HSE gives V₂S₃ (space group #167) a calculated E_gap of 0.00 eV.
BLYP gives C₄H₁₂I₄N₂ (space group #2) a calculated direct band gap of 2.081 eV.